Computed values

| Formula | Symmetry | Functional | Wavelength of the reflectance dip [nm] | Reflectivity at the bottom of the spectral dip [%] |
|---|---|---|---|---|
| Cu1 P2 Pd1 Sr1 | I-4m2, tetragonal | r2SCAN | 440 | 36 |
| Sc3RhIn3Ge2 | P-62m | r2SCAN | 660 | 48 |
| Ga3 Mg8 Zn2 | Cmmm, orthorhombic | r2SCAN | 520 | 67 |
| Al1 Mg1 Sc1 | P6_3/mmc, hexagonal | r2SCAN | 460 | 42 |
| Al2 Mg1 Rh4 Sc1 | P4/mmm, tetragonal | r2SCAN | 460 | 37 |
| Al10 Sr7 | R-3m, rhombohedral | r2SCAN | 460 | 51 |
| N3 Sc1 Zr2 | Immm, orthorhombic | r2SCAN | 420 | 7 |
| Ga1 Ni4 Sc5 | P4/mmm, tetragonal | r2SCAN | 470 | 38 |
| LaTiRh2Al | I-4m2 | r2SCAN | 580 | 49 |
| Ge2 La1 Mg1 Ru2 | P4mm, tetragonal | r2SCAN | 630 | 47 |
| Ga2 Ni2 Ti1 | Pmmn, orthorhombic | r2SCAN | 600 | 47 |
| Tb1 Te3 | Cmcm, orthorhombic | r²SCAN+rVV10 | 470 | 26 |
| Ge1 Te2 Y3 | C2/m, monoclinic | r²SCAN+rVV10 | 410 | 29 |
| Ga1 Pt2 Zn1 | P4/mmm, tetragonal | r2SCAN | 500 | 44 |
| MgNbRhIr | F-43m | r2SCAN | 560 | 44 |
| Mn1 Pt2 Zn1 | I4/mmm, tetragonal | r2SCAN | 620 | 58 |
| Al1 Sr8 | I4/mmm, tetragonal | r2SCAN | 390 | 42 |
| Ir1 Pd5 Sc6 | Cmmm, orthorhombic | r2SCAN | 420 | 24 |
| Pt1 Rh1 Zn1 Zr1 | I-4m2, tetragonal | r2SCAN | 410 | 45 |
| Sc1 Te3 | P2_1/m, monoclinic | r²SCAN+rVV10 | 500 | 31 |
| Ga3 Ir4 Ta1 Y2 | P-4m2, tetragonal | r2SCAN | 390 | 42 |
| Al1 Cu3 | P4/mmm, tetragonal | r2SCAN | 460 | 42 |
| Sn1 Te3 | Cmcm, orthorhombic | r²SCAN+rVV10 | 680 | 61 |
| Cu6 Pd6 Y1 | Immm, orthorhombic | r2SCAN | 480 | 53 |
| Ag1 Cu2 Ga1 Te4 | I-42m, tetragonal | r²SCAN+rVV10 | 630 | 4 |
| C1 Ti1 V1 | P3m1, trigonal | r2SCAN | 460 | 46 |
| Al2 Ba3 Cu4 | C2/m, monoclinic | r2SCAN | 400 | 33 |
| C2 In1 V4 Zn1 | P-6m2, hexagonal | r2SCAN | 670 | 51 |
| Sc6Ir5Zn | Immm | r2SCAN | 440 | 32 |
| Ca1 La1 Pt1 | P4/mmm, tetragonal | r2SCAN | 410 | 27 |
| rock-salt VN | - | r2SCAN | 450 | 41 |
| Al1 Nb3 Ta2 | Cmmm, orthorhombic | r2SCAN | 410 | 44 |